Calculated properties

At the r2SCAN+rVV10 level, Al2Te3 (R3) shows an Al 3p electron count per atom (filled states) of 1.8, a Te 5s electron count per atom (filled states) of 1.7, a band center ε_5s − E_VBM of occupied Te states of -11.25 eV, a Te 5p electron count per atom (filled states) of 4.4 and a band center ε_5p − E_VBM of occupied Te states of -2.82 eV.